Ca4Mg2Sb3As (Cm) / DFT (r2SCAN) / heat of formation: -1.11 eV per atom
NbW2CN2 (Amm2) / DFT (PBEsol) / heat of formation: -0.54 eV per atom
Rb2AuI (R-3m) / DFT (r2SCAN) / heat of formation: -1.04 eV per atom
TaZnAl2 (P4/mmm) / r2SCAN+rVV10 / heat of formation: -0.20 eV per atom
Ag2HOCl (P4mm) / optB88-vdW / heat of formation: -0.61 eV per atom
CaGaAsO (P63mc) / DFT (PBEsol) / heat of formation: -1.64 eV per atom
Y3Ni2Cu (P4/mmm) / DFT (PBEsol) / heat of formation: -0.31 eV per atom
BaSrZr2O6 (R3) / DFT-LDA (remark: doubtful: it includes the strain energy of another functional's geometry) / heat of formation: -3.56 eV per atom